First-principles data

Q: What does DD-PBE0 on HSE06 geometries give for the fluorine-zinc pair (F_{i}–Zn_{Si}) in diamond cubic Si (charge +1, spin 1, about Cs symmetry, nucleus: Si with 4 Si at 2.34 to 2.36 Å, 3.68 Å from the atom with the most spin) (remark: the ground state is unsure; not fully relaxed; sensitive to the k-mesh; the isotropic part lacks core polarization)?
A: The isotropic ²⁹Si hyperfine coupling a is -6.76 MHz and the axial ²⁹Si hyperfine coupling b (A∥ = a + 2b) is -2.74 MHz.

Q: What does GGA-PBEsol give for an isolated surface vacancy on fcc-Ir(110) (larger 160-site slab cell, bulk-terminated surface) (remark: not checked against measurements)?
A: The formation energy (against the bulk) is 0.61 eV.

Q: What does RPBE give for a substitutional yttrium dopant (Y_{Ru}) in hcp Ru (remark: the same calculation in PBEsol missed its lab check)?
A: The lowest principal value of the elastic dipole (positive if it expands the crystal) is 17.3 eV, the middle principal value of the elastic dipole (positive if it expands the crystal) is 17.3 eV and the highest principal value of the elastic dipole (positive if it expands the crystal) is 23.8 eV.

Q: What does rev-vdW-DF2 give for SiCl3CH3* on Si-terminated t-MoSi2(112)?
A: The C-H bond length within the adsorbate is 1.10 Å, the C-Si bond length within the adsorbate is 1.85 Å and the longest Si-Cl bond length within the adsorbate is 2.07 Å.

Q: What does r²SCAN ΔSCF give for the O atom (of those within 4 Å) whose 1s level changes most at an O vacancy (charge +2) in InGaZnO4 (amorphous, quench rate = 3 K/ps) (remark: not checked against measurements; a learned potential made the glass; without the cell's charged background, about 0.2 eV higher per unit of positive charge; some sites aren't minima in HSE06; some sites include a lasting rearrangement of the glass)?
A: The core-level O 1s binding-energy shift (relative to its element's mean in the defect-free film, mean over 28 sites) is 0.36 eV, the core-level O 1s binding-energy shift (relative to its element's mean in the defect-free film, lowest of 28 sites) is -0.37 eV, the core-level O 1s binding-energy shift (relative to its element's mean in the defect-free film, highest of 28 sites) is 1.10 eV, the core-level O 1s binding-energy shift (relative to its element's mean in the defect-free film, mean over the 3 sites where it's bonded to 2 In and 2 Ga) is 0.46 eV, the core-level O 1s binding-energy shift (relative to its element's mean in the defect-free film, mean over the 3 sites where it's bonded to 2 In, 1 Ga and 1 Zn) is 0.29 eV and the core-level O 1s binding-energy shift (relative to its element's mean in the defect-free film, mean over the 3 sites where it's bonded to 1 In, 2 Ga and 1 Zn) is 0.74 eV.

Q: What does r²SCAN on r²SCAN+rVV10 geometries give for a C atom (in C4H13N2OZr; bonded to 3 H and N; C-N 1.45 Å) of the adsorbed product of the step O-Zr(NMe2)3* + H2O → O-Zr(NMe2)2(OH)* + HNMe2 (earlier: Zr(NMe2)4 binds at O-H and loses NMe2 as HNMe2) on α-cristobalite SiO2(101) slab with single (Q3) silanols at a coverage of 4.9 nm⁻² (areal coverage of 0.61 per square nanometer) (remark: the product may have lower forms)?
A: The Bader charge of C (ground state) is 0.35 e, the Bader charge of C (with the core hole, counting its charge) is -0.74 e and the adsorbate's gain of Bader electrons with the core hole (which overstates the charge transfer) is 0.12.

Task: estimate the r²SCAN+rVV10 result for a free-standing (110) slab of cubic (Fm-3m) HfO2 with 7 cation layers (pristine surface, fixed symmetry) (remark: not checked against measurements; keeps its phase only while its symmetry is held).
Answer: mean bond length of O bound to 3 cations (at the surface) 2.15 Å and mean Bader charge of O bound to 3 cations (at the surface) -1.32 e

Q: What does optB88-vdW//rev-vdW-DF2 give for the reaction CH3F* → CH3* + F* on Mo(111) (remark: not checked against measurements)?
A: The reaction energy (each species adsorbed separately) is -2.17 eV.

Q: What does r²SCAN+rVV10 give for O-covered W(110) at a coverage of 3.5 O atoms/nm², starting from the clean surface (lateral cell area of 0.85 nm²) (remark: from a provisional projection)?
A: The mean ICOHP of the intact back bonds to W before the modification (surface W bonded to 1 O of the added atoms) is -2.60 eV and the mean ICOHP of the intact back bonds to W after the modification (surface W bonded to 1 O of the added atoms) is -2.40 eV.

Task: estimate the rev-vdW-DF2//r²SCAN+rVV10 result for the etch step (*N)2(*NH)Zr(NH2) + HF(g) → (*N)2(*NH)ZrF + NH3(g) (HF replacing NH2; Zr in place of the reacting Si atom; the site also has a dative bond to *NH) on β-Si3N4(0001) (NH2: 6.0 nm⁻², NH: 6.0 nm⁻²) (periodic slab with a lateral area of 1.50 nm²) (remark: r2SCAN+rVV10 missed its lab check on barriers; a barrierless path may exist; a higher saddle may lie on the way; the saddle covers only a later part of the step; the saddle covers only part of the step; the saddle may be that of another motion).
Answer: reverse barrier (from the adsorbed products) 0.20 eV

Q: What does GGA-PBEsol give for W2N in I4_1/amd (remark: not checked against measurements; the lattice has imaginary phonons at 295 K in one or more functionals)?
A: The ballistic conductance per area (across the (001) plane) is 0.820 ×10¹⁵ S/m², the ballistic conductance per area (across the (100) plane) is 0.944 ×10¹⁵ S/m², the ballistic conductance per area (across the (110) plane) is 0.938 ×10¹⁵ S/m², the ballistic conductance per area (across the (101) plane) is 0.938 ×10¹⁵ S/m², the ballistic conductance per area (across the (111) plane) is 0.940 ×10¹⁵ S/m² and the ballistic conductance per area (mean over all planes) is 0.922 ×10¹⁵ S/m².

Q: What does r²SCAN-D4/SMD//B3LYP-D4 give for the aqueous reaction Zn(OH)(H2O)2-OSn(OH)3 + HCl (Zn-O scission, cluster model of In, Ga, Zn or Sn oxide, e.g. IGZO, ITO) (3 additional explicit water molecules, 1 M preassociated etchant, incoming ligand binds to the metal first) (remark: this method missed its lab check; includes the metal's uptake of water; the metal may hold too few waters; forms with a further bridge, which can be much lower, were left out)?
A: The Gibbs energy of the reactant complex relative to the separated reactants (25 °C) is -121.4 kJ/mol, the Gibbs energy of the first transition state relative to the separated reactants (Zn-Cl forms, 25 °C) is -112.8 kJ/mol, the Gibbs energy of the intermediate relative to the separated reactants (with the bond whole and a new group other than water on the metal, 25 °C) is -146.8 kJ/mol, the Gibbs energy of the second transition state relative to the separated reactants (Zn-O breaks, 25 °C) is -124.9 kJ/mol and the Gibbs energy of the product complex relative to the separated reactants (25 °C) is -143.0 kJ/mol.

Q: What does optB88-vdW//rev-vdW-DF2 give for I adatoms on the Al-terminated (110) surface of γ-TiAl (simulation cell of 1.37 nm² in the surface plane) (remark: not checked against measurements; may be far too high, as forms that rebuild the surface were set aside)?
A: The mean formation energy per adsorbate (8.8 per nm², against I2(g)) is -1.22 eV.

Task: estimate the PBE0-D3(BJ)//ωB97X-D3(BJ) result for the gas-phase dissociative electron attachment e⁻ + GeH2MeCl → GeH2Me + Cl⁻ (remark: not checked against measurements).
Answer: thermochemical threshold energy at 0 K 0.69 eV

Task: estimate the RPBE result for a single Ir adatom on fcc Co(100) (remark: the same calculation in r2SCAN+rVV10 missed its lab check on metal adatoms).
Answer: adsorption energy from the free atom (negative if bound) -5.591 eV

Task: estimate the PBE0-D3(BJ)/SMD//B3LYP-D4 result for the aqueous oxidation of the Si-Si bond of Si(SiH3)(SnH3)(OH)-SiH3 (a cluster model of SiGeSn) by peracetic acid (with 3 extra water molecules treated explicitly, 1 mol L⁻¹ etchant, oxidation via a multistep mechanism) (remark: this method missed its lab check).
Answer: Gibbs energy of the reactant complex relative to the separated reactants (25 °C) 15.5 kJ/mol, Gibbs energy of the first transition state relative to the separated reactants (Si-O forms and 2 H transfers, 25 °C) 66.9 kJ/mol, Gibbs energy of the intermediate relative to the separated reactants (adduct, 25 °C) 63.8 kJ/mol, Gibbs energy of the second transition state relative to the separated reactants (Si-O forms, Si-Si breaks, O-O breaks and 2 H transfers, 25 °C) 69.1 kJ/mol and Gibbs energy of the product complex relative to the separated reactants (25 °C) -480.6 kJ/mol